DFT results

Formula  Space group  Functional  Average volume per atom [Å3/atom]
YMgAl  No. 189  r2SCAN  23.7